With rev-vdW-DF2, we obtain for rutile vanadium dioxide (under biaxial strain of +1.5% in the (110) plane) a magnetization M of 0.3 Bohr magnetons per atom.
Calculations on Mg3Mn3Se4Te2 (P3m1, #156) (under biaxial strain of +2% in the (0001) plane) with HSE06 hybrid DFT (remark: not the ground state) yield a magnetization M of 1.2 Bohr magnetons per atom.
Calculations on intermetallic V5Fe (P4/mmm, #123) (keeping the Ta5Fe lattice) with DFT-LDA (remark: doubtful) yield a magnetization M of 0.0 Bohr magnetons per atom.
Calculations on Mn2Ru4Al3In3 (I4/mmm) with HISS yield a magnetization M of 0.7 Bohr magnetons per atom.
Calculations on intermetallic BaNiCu (P-6m2, #187) (keeping the BaNiZn lattice) with DFT-LDA yield a magnetization M of 0.0 Bohr magnetons per atom.
With optB86b-vdW, we obtain for ScRhCoCd (Imm2) a magnetization M of 0.0 Bohr magnetons per atom.
Calculations on the praseodymium manganese silicide PrMnSi (P4/nmm, #129) (keeping the PrRhSi lattice) with EV93 yield a magnetization M of 1.4 Bohr magnetons per atom.
Calculations on intermetallic YMnPb (P6_3/mmc, #194) with r2SCAN meta-GGA yield a magnetization M of 1.3 Bohr magnetons per atom.
With PBEsol+SOC, we obtain for intermetallic CeAu2Cd (Fm-3m, #225) a magnetization M of 0.0 Bohr magnetons per atom.
With DFT-LDA, we obtain for titanium tritelluride (TiTe3) (P4/mmm, #123) a magnetization M of 0.5 Bohr magnetons per atom.
With r2SCAN meta-GGA, we obtain for the lead cobalt copper oxide PbCoCu2O4 (P4/mmm, #123) a magnetization M of 0.3 Bohr magnetons per atom.
With r2SCAN meta-GGA, we obtain for Co5Ni (P4/mmm) (on the lattice of Rh5Ni) a magnetization M of 1.8 Bohr magnetons per atom.
Calculations on intermetallic MnPd5 (Cmmm, #65) with DFT (PBEsol) yield a magnetization M of 0.8 Bohr magnetons per atom.
Calculations on intermetallic Hf4CoAg (P4/mmm, #123) with DFT-LDA yield a magnetization M of 0.0 Bohr magnetons per atom.
Calculations on L12 Mn3Ge (Pm-3m, #221) (+2.4% strain along the [001] axis, no transverse cell relaxation) with LAK yield a magnetization M of 3.0 Bohr magnetons per atom. In experiments on unstrained Mn3Ge (D0_22, I4/mmm), the saturation moment per atom is 0.23 μB (298 K, composition Mn3.4Ge).
Calculations on L12 CrPd3 (Pm-3m) (-1.5% uniaxial strain along [001], other dimensions held) with DFT (PBEsol) yield a magnetization M of 0.0 Bohr magnetons per atom.
With r2SCAN meta-GGA, we obtain for LaEuPo2 (P4/mmm, #123) (under +1.5% shear between [001] and [100]) a magnetization M of 1.8 Bohr magnetons per atom.
Calculations on B2 CoHf with r2SCAN+SOC (remark: not the ground state) yield a magnetization M of 0.5 Bohr magnetons per atom.
With r2SCAN meta-GGA, we obtain for the rubidium iron bromide Rb2FeBr4 (I4/mmm, #139) (remark: not the ground state) a magnetization M of 0.6 Bohr magnetons per atom.
With HSE06 hybrid DFT, we obtain for the hafnium chromium nitride Hf2CrN3 (Immm, #71) a magnetization M of 0.5 Bohr magnetons per atom.
With rev-vdW-DF2+U, we obtain for the calcium nickel oxide CaNi4O8 (R-3m, #166) a magnetization M of 0.2 Bohr magnetons per atom.
With r2SCAN meta-GGA, we obtain for intermetallic MnGa2Sn6 (P-62m, #189) (remark: not the ground state) a magnetization M of 0.4 Bohr magnetons per atom.
With DFT (PBEsol), we obtain for the nickel tin fluoride NiSnF6 (R-3, #148) (-3% strain along the [0001] axis, no transverse cell relaxation) a magnetization M of 0.2 Bohr magnetons per atom.
Calculations on TaCr2SiC4 (P3m1) (at 4.5 GPa) with HSE06 hybrid DFT yield a magnetization M of 0.5 Bohr magnetons per atom.